Simulation summary

r2SCAN gives a (0001)-oriented CoRu3 surface (space group P6_3/mmc) a specific surface energy of 2.58 J m-2.